Calculated properties

crystal  space group  system  theory  remark  result
MgSc3Ni2  P4/mmm  -  SevenNet-l3i5 (machine-learned potential)  -  V/N 18.6 Å³ per atom
LiH3N3C3O3Cl  R3m  S_{Cl}, 1 in every 4 substituted  TASK  -  total spin moment per cell 1.001 Bohr magnetons; largest local magnetic moment (spin contribution) 0.547 Bohr magnetons
Mo2SSe2Te  Cm  sheet, 3 layers  HSE06+D3  -  average nearest-neighbor distance 2.476 angstrom; distance between the outermost atomic planes 16.96 angstrom; mean interlayer distance 6.732 angstrom
Hf1 N1 W1  P3m1  -  HSE  doubtful: it includes the strain energy of another functional's geometry  formation energy -0.65 eV atom⁻¹
Pb6 S5 Te1  P2/m  -  HSEsol+SOC  doubtful: the gap is so narrow that the bands may be crossed or inverted  calculated band gap 0.06 eV
Ca1 I6 Sr2  C2/m  -  HSE06+D3  -  calculated band gap 4.74 eV
PtPd4  I4/m  (110) surface, 4.3 Å film  EAM (force field)  -  γ_surf 1.92 J/m^2
Pt5S5Se3Te2  P3m1  -  v2-sregTM  -  DOS within ~0.4 eV of EF 0.264 states/eV per atom
Au1 V8  I4/mmm  (100) facet, 13.3 Å thick film  GGA-PBEsol  doubtful: a missing or small moment may come from starting with too little spin, or none  workfunction 4.07 eV
Bi5 Ge1 Pt3  -  (10-10) thin film, roughly 11 angstroms thick, using the ordered phase's crystallographic axes, outermost bismuth atoms replaced by antimony  HISS+SOC  doubtful: this k-mesh is coarse for a metal  workfunction 4.80 eV
Ag5 Au6 Cu1  Immm  -  SOGGA  -  DOS within ~0.4 eV of EF 0.278 states/eV per atom
Co3 Ni2 Pd1  P4/mmm  (101) facet, 7.3 Å thick film  HISS  -  net magnetization 1.38 μB per atom